r2SCAN molecular dynamics predicts that the recoil ejection of W from the surface of surface obtained by adding 14.2 H atoms per nm² to bare W(110) (kick along the outward normal to the W atom, which has 10 W-W and 3 W-H bonds to the surface and lies 1.10 Å below the highest atom, 0.85 nm² cell at 0 K, one trajectory after a recoil of 11.39 eV) has a tungsten height increase Δh at 16.19 fs of 0.55 angstrom, a tungsten height increase Δh at 31.59 fs of 1.02 angstrom, a tungsten height increase Δh at 48.99 fs of 1.51 angstrom, a tungsten height increase Δh at 69.98 fs of 2.02 angstrom, a tungsten height increase Δh at 96.1 fs of 2.53 angstrom and a tungsten height increase Δh at 129.1 fs of 3.03 angstrom.